First-principles data

* SiHCl(ads) → SiH(ads) + Cl(ads) on the Ir(111) surface: harmonic transition-state theory on optB88-vdW//rev-vdW-DF2 (remark: the same calculation in rev-vdW-DF2 missed its lab check on barriers) log10 of the rate constant of the forward reaction in s⁻¹ at 200 °C 11.2, log10 of the rate constant of the forward reaction in s⁻¹ at 300 °C 11.5, log10 of the rate constant of the forward reaction in s⁻¹ at 400 °C 11.7, log10 of the reverse rate coefficient in s⁻¹ per surface site at 300 °C, for unit coverages of the reacting species 10.3
* amorphous-phase InGaZnO$_{4}$, H atom (of a hydroxyl; nearest O at 0.963 and 2.53 Å; its O has In at 2.12 Å (which has 6 O), In at 2.12 Å (6 O)) at an O vacancy holding two H (charge +2; as one H on metal and a hydroxyl; the missing O was bonded to 2 Ga and 1 Zn; nearest metals Ga at 1.8 Å, Ga at 1.9 Å, Zn at 2.5 Å, Zn at 3.9 Å and Ga at 3.9 Å): LAK on r2SCAN geometries (remark: such values missed their lab check, which had only other elements; a learned potential made the glass) nuclear quadrupole coupling constant C_Q of ²H 0.312 MHz, quadrupolar asymmetry parameter η$_{Q}$ 0.07
* (111)-oriented TiN terminated by a full monolayer of NH instead of the next plane of nitrogen, reaction N-H* + RuO4 → N-RuO3(OH)*, 0.93 nm² cell: r2SCAN+rVV10 (remark: this method missed its lab check on barriers; a structure isn't fully relaxed) E$_{TS}$ relative to the separated reactants -2.11 eV
* monoclinic HfO$_{2}$, Hf$_{\mathrm{i}}$, charge +3, spin 1/2, about C1 symmetry, nucleus: Hf with 7 O at 2.00 to 2.24 Å, 2.92 Å from the atom with the most spin: HSE06 (remark: hardly checked against measurements for such a metal; the orbital term is left out, and may be large; the isotropic part lacks core polarization) isotropic component of the ¹⁷⁷Hf hyperfine tensor -4.75 MHz, axial part (A∥ − A$_{iso}$)/2 of the ¹⁷⁷Hf hyperfine tensor 1.24 MHz
* H abstraction from CH$_{3}$CH$_{2}$OH* to give CH$_{3}$CHOH* and H* on Ru(0001) bearing 1.3 PhEt per nm², 1.59 nm² cell, PhEt: ethylbenzene: RPBE//rev-vdW-DF2 (remark: the reactant is unbound in this method, so this means little) activation barrier relative to the adsorbed reactant 1.26 eV
* otherwise H-terminated Si(111), reaction CH3* + H* → CH4(g) (recombinative desorption) at two neighbouring top atoms (Ge-CH3 and Ge-H), 1.15 nm² cell: RPBE//r2SCAN+rVV10 (remark: not checked against measurements; a state with two lone dangling bonds may have a lower, spin-polarized form) reaction energy to the separated products 0.97 eV, reaction energy with products still adsorbed 0.93 eV, energy needed to release the adsorbed product into the gas phase 0.04 eV
* quartz (SiO$_{2}$) [P3$_{2}$21, No. 154], C$_{\mathrm{O}}$, charge -2, atom: C with 3 Si at 1.75 to 1.78 Å, part of the defect: PBEsol ΔSCF on r2SCAN geometries (remark: such values missed their lab check) C 1s binding energy minus that of carbon substituting for silicon in charge state 0 -11.79 eV
* clean Cu$_{2}$O(111), ordered monolayer of the alcohol C12H26O (R-OH → RO* + H*, R = dodecyl, H* on a surface anion), 3.23 molecules per nm², 1 per cell: rev-vdW-DF2 (remark: this kind of calculation missed its lab check; such changes were mostly too negative; a non-stoichiometric surface may be more stable; protons moved, so the layer isn't quite the equation's product; includes a rearrangement of the surface) vacuum level shift ΔE$_{vac}$ on coating, excluding band bending -1.93 eV
* single Mo adatom on Cu(111) with Pb in a quarter of its top layer: r2SCAN+rVV10 (remark: this method missed its lab check on metal adatoms; functionals disagree on its spin; the added element's arrangement is assumed; one such structure, met by chance) ΔE$_{ads}$ relative to the free atom, after incorporation into or rearrangement of the surface -3.340 eV
* gas-phase reaction Ge(NEtMe)4 + NH3 → Ge(NH2)(NEtMe)3 + HNEtMe: PBE0-D3(BJ) (remark: not checked against measurements) molar enthalpy of reaction, Δ_rH_m, at 298 K 7.7 kJ mol⁻¹, ΔrS(298 K, 1 bar) 57 J/(mol K)
* reaction NH3* + O* → NH2* + OH* on Ni/Si-terminated NiSi(010) (axes b < a < c): harmonic transition-state theory on optB88-vdW//rev-vdW-DF2 (remark: the same calculation in rev-vdW-DF2 missed its lab check on barriers) log10 of the forward rate constant in s⁻¹ at 200 °C, per site at unit coverages 7.3, log10 of the forward rate constant in s⁻¹ at 300 °C, per site at unit coverages 8.2, log10 of the forward rate constant in s⁻¹ at 400 °C, per site at unit coverages 8.8, log10 of the reverse rate coefficient in s⁻¹ per surface site at 300 °C, for unit coverages of the reacting species 9.4
* gas-phase reaction LaCl3 → LaCl2 + Cl: ωB97M(2)//PBE0-D3(BJ) (remark: not checked against measurements) bond dissociation enthalpy (BDE) at 298 K 512.9 kJ mol⁻¹
* reaction MoH2Cp2* → MoH2(cyclo[CCHCHCHCH])(Cp)* + H* on Si-terminated Mo3Si(110): RPBE//rev-vdW-DF2 transition-state level on the energy profile, with the gas-phase reactant as zero 0.53 eV
* Si(001)-(2×1) with all other surface sites capped by H, reaction Cl* + H* → HCl(g) (recombinative desorption; both atoms leave one Ge atom) with both atoms from the first of two neighbouring top atoms that aren't dimerised (GeH-Cl and GeH-H), 2.36 nm² cell: r2SCAN+rVV10 (remark: this method missed its lab check on barriers) activation energy 1.89 eV, reverse reaction barrier relative to the adsorbed product state 0.65 eV
* an O vacancy near the interface of amorphous SiO2 on amorphous InGaZnO4, 5.6 Å into the amorphous SiO2 from interface 1: TASK (remark: one site in one model; the same calculation in HSE06 missed its lab check) (+2/+1) charge transition level above the a-InGaZnO$_{4}$ VBM 2.46 eV
* gaseous Rh(PH3), name: (phosphine)rhodium: CCSD(T)//ωB97X-D3(BJ) (remark: not checked against measurements; a ground state's spin is unsure; more diffuse functions might bind the anion more) EA_ad 0.41 eV, vertical electron detachment energy of the anion 0.40 eV